Computed values

With MACE-MPA-0 (machine-learned potential), we obtain for Cr2MnTi (F-43m) a volume of 13 Å³ per atom.
With PET-MAD-S 1.6 (machine-learned potential), we obtain for Al2AsGa3Sb4 (R3m) (uniaxial strain ∥ [0001]: -1.6%) a volume of 28 Å³ per atom.
Calculations on N5Ti4 (I4/m) with r2SCAN+SOC yield a volume of 10 Å³ per atom.
With r2SCAN+rVV10, we obtain for Cu2IrZn3Zr3 (P-62m) a volume of 16 Å³ per atom.
With PET-OMAD-S (machine-learned potential), we obtain for C6GeSi3 (Cm) (pressure: 10 GPa) a volume of 9 Å³ per atom.
Calculations on CaGa3 (Pm-3m) with LDA yield a volume of 19 Å³ per atom.
Calculations on Mg4S2Se3Zn (Imm2) (biaxially strained by +0.75% in the (001) plane) with PBEsol yield a volume of 24 Å³ per atom.
With PBEsol, we obtain for Fe2LaPSi (I4mm) a volume of 15 Å³ per atom.